Calculated properties

Formula & Symmetry & System & Method & Remark & Result \\
\hline
LiGaSeS & I2_12_12_1 & (001) plane strained biaxially by -0.75% & r2SCAN & - & volume 21.4 Å3/atom \\
Cd3PClI2 & Pm & - & PET-MAD-S 1.6+D3(BJ) (machine-learned potential) & - & volume 33.5 Å3/atom \\
Ir2Cu2Pd & R-3m & - & r2SCAN & - & volume 13.4 Å3/atom \\
SnGe3 & R3m & +1% biaxial strain in the (0001) plane & optB88-vdW & - & volume 28.1 Å3/atom \\
In4GeSb2S & I-42m & - & LDA & - & theoretical band gap 0.00 eV \\
Ga2Al2As2PSb & P2 & - & HSE06 & - & formation energy from the elements -0.45 eV per atom \\
In2Al5As4P3 & R3m & - & r²SCAN+SOC & doubtful: it includes the strain energy of another functional's geometry & formation energy from the elements -0.56 eV per atom \\
MoNi6Zn & P4/mmm & - & PBEsol & - & lowest zone-center optical phonon frequency (negative if imaginary) 147.2 1/cm \\
gamma titanium aluminide & - & -1% uniaxial deformation along [001] & EAM (force field) & - & volume 16.7 Å3/atom \\
Li3CoO4 & Cmmm & with the lattice vectors of Li3IrO4 & r2SCAN & - & theoretical band gap 0.52 eV \\
ordered Cd0.8Mg0.2S & I-4m2 & - & mBJ & - & theoretical band gap 2.88 eV \\
NbCoSi & P4/nmm & - & PBEsol & - & ab-plane ρ × λ 19.99 10⁻¹⁶ Ω m²; product of resistivity and electron mean free path along the c direction 25.84 10⁻¹⁶ Ω m²; VRH Poisson's ratio 0.266; vL (polycrystal) 7.259 km s⁻¹; aggregate shear-wave velocity VS 4.096 km s⁻¹; elastic Debye temperature θD 574.0 K \\
CsKZnO2 & I4mm & - & r²SCAN+D3(BJ) & - & ε∞ (isotropic average) 2.912; n_avg (long-wavelength limit, mean over directions) 1.706; refractive index difference ne − no 0.111 \\
Pb3Hf2O7 & I4/mmm & with the lattice vectors of Ba3Hf2O7 & HSE06 & without LO-TO splitting & highest-frequency Γ mode without LO–TO splitting 629 1/cm \\
CsMgAgSe2 & Cmme & - & HSE06 & - & theoretical band gap 3.09 eV \\
TiPtS2Se2 & P-3m1 & - & HSE06+D3(BJ) & - & lowest zone-center optical phonon frequency (negative if imaginary) 43.32 1/cm \\
Ti3Ge & Cmcm & - & optB88-vdW & - & average DOS within approximately ±0.2 eV of the Fermi level 0.924 states/eV per atom \\
ordered Ca0.5Ba0.5TiO3 & Amm2 & - & r2SCAN & doubtful: two programs disagree under PBEsol & linear CTE α_avg (300 K) 6.812 ×10⁻⁶ K⁻¹; heat-capacity-weighted average of the mode Grüneisen parameters at 300 K 0.501 \\
TlGaO2Cl2 & C2/c & - & SCAN+rVV10 & - & formation energy from the elements -1.28 eV per atom \\
Na3AgTe & P6_3/m & - & SevenNet-l3i5 (machine-learned potential) & - & lowest zone-center optical phonon frequency (negative if imaginary) -33.33 1/cm \\
Cu2CdSnSe3Te & Cm & (010) plane strained biaxially by -1.5% & LDA & - & strain energy 3.660 meV per atom; average in-plane normal stress (+ tensile, − compressive) -1.551 GPa \\
Ta2WGe2Si4 & C222 & - & r2SCAN & - & volume 14.6 Å3/atom \\
Ba2SrAl2AsP3 & Cm & - & SevenNet-0 (machine-learned potential) & - & lowest zone-center optical phonon frequency (negative if imaginary) 50.39 1/cm \\
Cs3SO4Cl & P-43m & - & SevenNet-0 (machine-learned potential) & - & volume 27.8 Å3/atom \\